Simulation summary

compound, system, theory, remark, result
amorphous SiO2 with 4.1 OH per nm², "Si atom (in C4H13N2Si; bonded to H and 2 N, and to O of the surface) of the adsorbed product of the step O-H* + SiH(NMe2)3 → O-SiH(NMe2)2* + HNMe2, coverage 0.69 per nm²", HSE06 ΔSCF on r2SCAN+rVV10 geometries, "its lab check passed, but had no case like this; one small patch, and a learned potential made the glass; the surface is metastable, as it has a lower form; the product may have lower forms", BE(Si 2p3/2) relative to E_vac of the surface prior to adsorption (single-line experimental calibration) 107.30 eV; XPS chemical shift of Si 2p3/2 from the substrate component -1.61 eV
Si(111) surface with each outermost Si atom capped by one H atom, "surface Si atom (bonded to 2 Si, and to F and N of the adsorbate; 0.5 Å above the adsorbate-free surface's top heavy atom) beside reacted NF3 (split into F2N (on Si) and F (on Si)), at a coverage of 0.87/nm²", r2SCAN ΔSCF on r2SCAN+rVV10 geometries, other products may be lower, BE(Si 2p3/2) relative to E_vac of the surface prior to adsorption (single-line experimental calibration) 105.73 eV; XPS chemical shift of Si 2p3/2 from the substrate component 1.74 eV; initial-state contribution to the Si 2p3/2 core-level shift relative to the substrate peak 1.15 eV; core-hole screening contribution to the Si 2p3/2 BE shift relative to the substrate signal 0.59 eV
clean CoSi2(111) with the surface stacking sequence Si/Co/Si, "Si atom (in SiH2; bonded to 2 H, and to Co and 2 Si of the surface) of reacted SiH2I2 (split into SiH2 (on Co and Si) and 2 × I (on Co and Si)), at a coverage of 0.91/nm²", r2SCAN ΔSCF on r2SCAN+rVV10 geometries, "its lab check passed, but had no case like this; other products may be lower", Fermi-referenced Si 2p3/2 XPS binding energy calibrated to a single measured peak 99.42 eV; XPS chemical shift of Si 2p3/2 from the substrate component 0.03 eV; initial-state contribution to the Si 2p3/2 core-level shift relative to the substrate peak -0.09 eV; core-hole screening contribution to the Si 2p3/2 BE shift relative to the substrate signal 0.12 eV
beta-Si3N4 (0001) (clean surface), "surface Si atom (bonded to 3 N, and to C of the adsorbate; 0.3 Å below the adsorbate-free surface's top heavy atom; one of 2 alike) beside intact adsorbed AlMe3, at a coverage of 0.67/nm²", HSE06 ΔSCF on r2SCAN+rVV10 geometries, "its lab check passed, but had no case like this; the surface is metastable, as it has a lower form; at best metastable, as a reacted form is lower", BE(Si 2p3/2) relative to E_vac of the surface prior to adsorption (single-line experimental calibration) 106.75 eV; XPS chemical shift of Si 2p3/2 from the substrate component -0.06 eV
"clean NiSi(010) (Pnma setting, b the shortest axis)", "surface Si atom (bonded to 4 Ni and Si, and to Cl of the adsorbate; 0.1 Å above the adsorbate-free surface's top heavy atom) beside reacted GaCl3 (split into Cl2Ga (on Ni and Si) and Cl (on Si)), at a coverage of 0.89/nm²", PBEsol ΔSCF on r2SCAN+rVV10 geometries, "its lab check passed, but had no case like this; the thin slab distorts; the surface is metastable, as it has a lower form; other products may be lower", Fermi-referenced Si 2p3/2 XPS binding energy calibrated to a single measured peak 99.94 eV; XPS chemical shift of Si 2p3/2 from the substrate component 0.17 eV